DFT results

[r2SCAN] Ir₂Cu₃Al₃ (space group P3m1), neutral Ir vacancy (next to 4 Al and 7 Cu), 32-atom supercell, referenced to the pure elements: E_form = 1.63 eV
[r2SCAN] Sr₂RhZn (space group R3m), neutral Sr vacancy (site 2 of 2), 28-atom supercell, referenced to the pure elements: E_form = 2.19 eV